Computed values

Crystal  Case  Theory  Remark  ¹⁷O quadrupole coupling constant (C_Q) [MHz]  EFG asymmetry parameter η
InGaZnO4 quenched into the amorphous state at 3 K ps⁻¹  O atom (bonded to 2 In and 1 Zn; 2.97 Å from the defect) at an O vacancy (charge 0; the missing O was bonded to 2 Ga and 1 Zn; nearest metals Ga at 1.4 Å, Zn at 1.4 Å, Ga at 2.1 Å, Zn at 3.5 Å and Zn at 3.6 Å)  r²SCAN  such values missed their lab check; a learned potential made the glass  6.05  0.34